Calculated properties

r²SCAN+rVV10 run on vitreous As₂Se₃, reaction As-Se + HCl → As-Cl + H-Se of one molecule with one As-Se bond, at one 2.41 Å bond picked as typical, with the attacked As bonded to 3 Se, and the leaving Se to 2 As at an angle of 93° to the bond, with the molecule beside it, before it reacts (remark: a learned potential made the glass) finished: Bader charge on As at the site of attack = 0.52 e, AIM charge on the departing selenium atom = -0.33 e, net Bader charge on the reacting molecule's Cl = -0.45 e, QTAIM charge of the transferred H atom = 0.32 e